DFT results

wurtzite GaN in P63mc, Al on Ga's site next to Fe on Ga's site, charge 0, spin 5/2, about C1 symmetry, nucleus: Ga with 4 N at 1.94 to 1.95 Å, 3.18 Å from the atom with the most spin, the higher in isotropic coupling's size of 2 such | hybrid DFT (HSE06) (remark: the isotropic part lacks core polarization) | isotropic hyperfine parameter a(⁶⁹Ga) 6.55 MHz | ⁶⁹Ga anisotropic hyperfine parameter b (A∥ = a + 2b) 0.93 MHz
β-Ga2O3, complex formed by a beryllium atom occupying a gallium lattice site and lithium in an interstitial position (Be_Ga–Li_i), charge +1, spin 1/2, on the Ga site with 4 O at a mean 1.84 Å, about Cs symmetry, nucleus: Ga with 4 O at 1.82 to 1.89 Å, 4.25 Å from the atom with the most spin, mean of 2 alike | hybrid DFT (HSE06) (remark: the isotropic part lacks core polarization) | isotropic hyperfine parameter a(⁶⁹Ga) -6.14 MHz | ⁶⁹Ga anisotropic hyperfine parameter b (A∥ = a + 2b) 1.04 MHz